Simulation summary

Calculations on the Al₂Te₅ (10-1) surface (space group C2/m, No. 12) (top layer half a plane of Te, then Te and Te, from the bulk band edges) with DFT-HSE06 yield a conduction band minimum below the vacuum level of 3.63 eV. With r2SCAN with HSE06 band edges, we obtain for Te_{Ge} in SrGeTeO₆ (space group P312, No. 149) (remark: further charges may be stable) an unpaired-spin count for q = +2 of 0.00, an unpaired-spin count for q = +1 of 1 and an unpaired-spin count for q = 0 of 0.00. With PBE0, we obtain for the P_{Si}-Vac_{Hf} associate in hafnon (hafnium orthosilicate) (remark: the host may rearrange around P_Si–v_Hf(+2); P_Si–v_Hf can rearrange into a lower defect; the host may rearrange around v_Hf(+1)) a complex binding energy (positive means attraction) for P_{Si}⁺ + Vac_{Hf}⁺ -> (P_{Si}-Vac_{Hf})²⁺ of 0.35 eV. Calculations on the La₆BiO₁₂ (21-34) surface (space group R-3, No. 148) (top layer 2 O, then LaO) with DFT-r2SCAN yield an O surface-atom displacement along the outward normal, referenced to the slab center of -0.11 Å. Calculations on the VPt₈ (301) surface (space group I4/mmm, No. 139) (top layer VPt₈, then VPt₈) with DFT-r2SCAN yield a V surface-atom displacement along the outward normal, referenced to the slab center of -0.20 Å. Calculations on Vac_{Au} in rubidium tetrabromoaurate (space group P2₁/c, No. 14) with r2SCAN+rVV10 with HSE06 band edges yield an unpaired-spin count for q = +1 of 0.00, an unpaired-spin count for q = 0 of 1 and an unpaired-spin count for q = -1 of 0.00. With r2SCAN with HSE06 band edges, we obtain for F_{S} in AgZn₃InS₅ (space group P1, No. 1) (site 1a at 0.39 0.02 0.99) (remark: further charges may be stable) a (+/-) thermodynamic transition level above the valence band edge of 1.69 eV and a (+/-) thermodynamic transition level below the conduction band edge of 0.72 eV. Calculations on Hᵢ in strontium tungstate (space group P4/nbm, No. 125) with r2SCAN with HSE06 band edges yield a 0–0 transition energy for hole capture starting from charge state -1 of 3.89 eV, a dFC (hole capture, initial charge state -1) of 2.38 eV, a PL band maximum ħω_max for radiative capture of a VBM hole in charge state -1 of 1.51 eV and a FWHM at room temperature of the luminescence from hole capture by a centre of charge -1 of 0.88 eV.